DFT results

| Crystal | Symmetry | System | Method | Remark | Result |
|---|---|---|---|---|---|
| RbCl3 | P-1, triclinic | (100) facet, 11.0-Å-thick slab | HSE12s | - | electron affinity 4.2 eV |
| Cu2STe | P4mm, tetragonal | two-dimensional crystal, 1-layer | r2SCAN+D3(BJ) | - | cleavage energy 0.6 J/m2 |
| SrZnGa2Sn | Imm2, orthorhombic | (100) facet, 6.7-Å-thick slab | PET-OMat-S (machine-learned potential) | - | surface energy 0.5 J/m2 |
| Cd4ZnHgTe6 | P1, triclinic | - | PET-OMAD-S (machine-learned potential) | - | volume 33 Å³/atom |
| KZrSe2F | P2_1/m, monoclinic | - | PBEsol | doubtful | hole mass (harmonic mean over directions) 0.353 m_e |
| MgPb3S4 | R-3m, rhombohedral | (10-10) facet, 3.5-Å-thick slab | PBEsol | - | ionization potential 4.3 eV |
| Sc4TiAs5 | I4/m | - | N12 | - | density of states within about 0.4 eV of the Fermi level 0.372 states/eV per atom |
| MgTaIr2 | P4/mmm, tetragonal | (110) facet, 4.2-Å-thick slab | PBEsol | - | theoretical band gap 0.0 eV |
| Ir2CuZn5 | I4/mmm, tetragonal | Pd dopant on an Ir site (PdIr), 1 in every 8 substituted | PBEsol | - | density of states within about 0.4 eV of the Fermi level 0.351 states/eV per atom |
| CoNi2AgAl4 | P4/mmm, tetragonal | neutral vacant Co site (VCo), supercell of 32 atoms | r2SCAN | - | density of states within about 0.4 eV of the Fermi level 0.341 states/eV per atom; spin polarisation near the Fermi level -8.81 %; largest spin moment on one atom 0.987 μB |
| Ru4CuAl5 | - | (110) surface slab, thickness ≈ 9 Å, indexed as {310} in the underlying cubic cell, Ir substituted for the outermost Ru | r2SCAN | - | density of states within about 0.2 eV of the Fermi level 0.490 states/eV per atom |
| Sr2Mg4InGe3 | P-4m2, tetragonal | neutral vacant Ge site (VGe) (4-fold site), 30-atom cell, μi = μi(pure element) | PBEsol | - | formation energy 1.3 eV |
| Ti5AgAl4 | P4/mmm, tetragonal | neutral vacant Ag site (VAg), supercell of 40 atoms | r2SCAN | - | density of states within about 0.4 eV of the Fermi level 0.862 states/eV per atom |
| Hf2TaNbC4 | R-3m, rhombohedral | neutral vacant Hf site (VHf), supercell of 32 atoms | optB88-vdW | - | density of states within about 0.4 eV of the Fermi level 0.239 states/eV per atom |
| VSn2O6 | C2/m | - | LDA | - | magnetic moment 0.1 μB/atom |
| HfTaW2Si2 | Fmm2, orthorhombic | neutral vacant Hf site (VHf), supercell of 36 atoms | r2SCAN | - | mean outward shift of the defect site's first shell of neighbours -0.047 Å; largest shift of a host atom 0.326 Å |
| Pd4NiIn5 | P4/mmm, tetragonal | (110) facet, 9.0-Å-thick slab | HSE06 | - | theoretical band gap 0.0 eV |
| Mg2NiAg | P4/mmm | - | PBEsol | - | density of states within about 0.4 eV of the Fermi level 0.415 states/eV per atom |
| SrCaIrRh3 | R3m, rhombohedral | - | PBEsol | - | volume 18 Å³/atom |
| CoPtCu4 | P-3m1 | (10-10) surface, 6.7 Å film | r2SCAN | - | mean distance to the nearest neighbour 2.461 Å; distance between the film's outermost nuclei 5.695 Å; shortest distance between two atoms 2.370 Å |
| AlB3N4 | P-43m, cubic | Ge dopant on a B site (GeB), 1 in every 12 substituted | r2SCAN | - | lattice constant a 3.877 Å; mean distance from the doped site to its 4 nearest neighbours 1.851 Å; change in volume per atom 4.303 % |
| Ba5Bi2O2 | C2/m | - | HSE06 | - | theoretical band gap 1.4 eV |
| Sc2Pd4ZnIn | R-3m, rhombohedral | - | r2SCAN+rVV10 | doubtful: it includes the strain energy of another functional's geometry | formation energy -0.8 eV/atom |
| MgLa2CoC | P4/mmm, tetragonal | P dopant on a C site (PC), 1 in every 6 substituted | r2SCAN | - | substitution energy -1.7 eV |